[r2SCAN+D3(BJ)] monoclinic Ba4Cd4PdRh7 (space group Cm): DOS within ~0.4 eV of E_F = 0.782 states/eV per atom
[LMBJ] Lu2SiO5 (space group P21/c), Hf substituting for Lu (site 2 of 2), 1 in 8: M_tot per cell = 1 Bohr magnetons